We ran derived from a search for surface states (r2SCAN+rVV10) on Nd3AsSe3 (P213) (remark: may differ on a face or cut of like energy; 4f levels left out) and found that its fraction of the bulk semilocal band gap retained at the surface is 100 %. We ran derived from a search for surface states (r2SCAN) on 2H-carborundum (P6_3mc, #186) and found that its fraction of the bulk semilocal band gap retained at the surface is 69 %. We ran derived from a search for surface states (r2SCAN+rVV10) on Sr3Ca3Pb8S14 (Pm) (remark: may differ on a face or cut of like energy) and found that its fraction of the bulk semilocal band gap retained at the surface is 97 %. We ran derived from a search for surface states (r2SCAN) on Cd(ClO4)2 (Pa-3, #205) (remark: may differ on a face or cut of like energy) and found that its fraction of the bulk semilocal band gap retained at the surface is 85 %. We ran derived from a search for surface states (r2SCAN+rVV10) on Cu2MgSiSe3S (Pmn2_1, #31) and found that its fraction of the bulk semilocal band gap retained at the surface is 100 %. When CdBeTe2 (Pna2_1, #33) is calculated with derived from a search for surface states (r2SCAN+rVV10) (remark: may differ on a face or cut of like energy), the fraction of the bulk semilocal band gap retained at the surface is 100 %. When IrAsS (Pca21) is calculated with derived from a search for surface states (r2SCAN), the fraction of the bulk semilocal band gap retained at the surface is 67 %. When alpha-magnesium orthogermanate is calculated with derived from a search for surface states (r2SCAN), the fraction of the bulk semilocal band gap retained at the surface is 96 %.